## fcc Pd, V_Pd⁰, pure-element reservoirs, 27-atom supercell
DFT (PBEsol) results
E_form: 1.51 eV
expt.: Pd (fcc, Fm-3m): vacancy formation energy 1.85 eV

## Ba₂ZrSnO₆ (P4/mmm), V_O⁰ (next to 2 Sn), pure-element reservoirs, 30-atom supercell
r2SCAN meta-GGA results
E_form: 4.99 eV

## Na₂ZnTaO₄ (P-6m2), Na_Zn⁰, pure-element reservoirs, 32-atom supercell
DFT (PBEsol) results
remark: doubtful: it includes the strain energy of another functional's geometry
E_form: -1.54 eV

## ordered Si₀.₆₂₅Ge₀.₃₇₅ (P1), V_Si⁰ (site 2 of 5), 32-atom simulation cell, Ge-rich chemical potentials
PBE+D2 results
remark: doubtful: it includes the strain energy of another functional's geometry
E_form: 3.04 eV

## CuAu-I ordered In₀.₅Ga₀.₅As (P-4m2), Liᵢ⁰, pure-element reservoirs, 32-atom supercell
revPBE results
remark: doubtful: it includes the strain energy of another functional's geometry
E_form: 0.44 eV

## Sr3CaSi8 (R32), neutral Si vacancy (site 2 of 2), 24-atom cell, from the pure elements
BLYP results
remark: doubtful: it includes the strain energy of another functional's geometry
E_form: 0.46 eV

## laurite (RuS₂), S_Ru⁰, 24-atom simulation cell, Ru-rich chemical potentials
DFT-LDA results
remark: doubtful: it includes the strain energy of another functional's geometry
E_form: 5.86 eV

## WPtPd (Imm2), neutral Pd vacancy, under -1.2% of biaxial strain in the (001) plane (on the ordered crystal's own axes), 27-atom cell, from the pure elements
DFT (PBEsol) results
E_form: 2.33 eV